{"formula": "Hf₃SSi₂", "sg": "No. 59", "case": "(001) surface, slab: large", "xc": "the study of adsorption in BEEF-vdW (on RPBE's structures)", "standard deviation of the oxygen adsorption energy over the BEEF-vdW ensemble [eV]": 0.31}